- Cr4C3N (P-6m2, #187): r²SCAN bulk elastic modulus 370 GPa
- Cu2CdSnSe2S2 (C2): r²SCAN bulk elastic modulus 66 GPa
- Cs2MnZrTa2O6F6 (C2/m, #12): r2SCAN+U+rVV10 bulk elastic modulus 70 GPa
- Au4Cd3Zn (P-3m1, #164): r²SCAN bulk elastic modulus 100 GPa
- BeSc2S4 (Fd-3m): r2SCAN+rVV10 bulk elastic modulus 89 GPa
- IrGaGe (C2/m): r²SCAN bulk elastic modulus 151 GPa
- CaNd3Sc4Te8 (P-3m1, #164): r²SCAN bulk elastic modulus 60 GPa
- ScGeO (P4/nmm): r²SCAN bulk elastic modulus 108 GPa
- Cu6SnO3 (R-3, #148): r²SCAN bulk elastic modulus 132 GPa
- Mg6HfN2 (P-3m1, #164): r²SCAN bulk elastic modulus 70 GPa
- defect chalcopyrite CdAl2S4 (I-4): r²SCAN bulk elastic modulus 44 GPa [experimental value: bulk modulus 44.6 GPa (defect chalcopyrite, second-order Birch-Murnaghan fit, high-pressure X-ray diffraction)]
- Co5Pt2 (C2/m, #12): r²SCAN bulk elastic modulus 218 GPa
- Sn4Bi3 (I-43d, #220): r2SCAN+rVV10 bulk elastic modulus 52 GPa
- WRe3C2 (P-6m2, #187): r²SCAN bulk elastic modulus 409 GPa
- magnesium silicon arsenide (P41212, #92): r²SCAN bulk elastic modulus 58 GPa
- K2Ge2O3 (I213, #199): r2SCAN+rVV10 bulk elastic modulus 38 GPa